1. SrCuMnSe3 in No. 11, (010)-oriented surface, film thickness 3.9 Å: PBEsol+SOC electronic density of states near the Fermi level (within about 0.2 eV) 0.389 states/eV per atom, maximum spin magnetic moment on a single atom 3.557 μ_B, maximum on-site orbital magnetic moment (absolute value) 0.033 μ_B
2. Ba2N2At in No. 15, (010)-oriented surface, film thickness 4.4 Å: rev-vdW-DF2 WF 2.2 eV
3. AlB2N3, nanosheet: PBEsol EA 1.6 eV
4. Mg9In2Sn in P4/mmm, Cd substituting for Mg (site 1 of 4), 1 in 36: r2SCAN (remark: doubtful: the k-mesh, or the interpolation on it, may be too coarse) unit cell dimension a 4.461 Å, unit-cell edge length c 13.40 Å
5. Mg3Y3CuZnGa in No. 143, Ga(Y)^{0}, 27-atom supercell: r2SCAN electronic density of states near the Fermi level (within about 0.4 eV) 0.627 states/eV per atom
6. LuScV2O8 in No. 82: r2SCAN (remark: doubtful) CBM effective mass 2.88 m_0
7. Y2ScAg in No. 123, (110)-oriented surface, film thickness 9.9 Å: PBEsol γ_surf 1.0 J/m²
8. MnIn2SnO6 in No. 148, V(In)^{0}, 30-atom simulation cell, with respect to the elemental phases: PBEsol (remark: not the ground state) defect formation enthalpy ΔHf 2.2 eV
9. LiAuS2 in No. 12: PET-OMat-S (machine-learned potential) Voigt–Reuss–Hill shear modulus 14.50 GPa, E_VRH 38.47 GPa, Poisson's ratio νH in the Hill approximation 0.326
10. Cr3N in No. 149, He(i)^{0}, 24-atom supercell: r²SCAN+rVV10 electronic density of states near the Fermi level (within about 0.4 eV) 0.790 states/eV per atom
11. V5Au in No. 10: rSCAN electronic density of states near the Fermi level (within about 0.4 eV) 0.954 states/eV per atom
12. AuBi in No. 194: r2SCAN electronic density of states near the Fermi level (within about 0.4 eV) 0.378 states/eV per atom
13. CdPb5S6 in No. 12: HSE06 mean atomic volume 26 Å3/atom
14. Ti2Ga in Cmcm, (001) surface, 9.1 Å film: mBEEF WF 4.3 eV
15. Sr4Mg2Bi3P in Cm: PBEsol+D3(BJ) (remark: doubtful: it includes the strain energy of another functional's geometry) ΔE_mix vs. Cmc21 Sr2MgBi2 and Cmc21 Sr2MgP2 19.61 meV/atom
16. Ga3Al4P2As5 in No. 160, Ga(i)^{0}, 56-atom simulation cell, with respect to the elemental phases: MACE-MPA-0 (machine-learned potential) defect formation enthalpy ΔHf 2.2 eV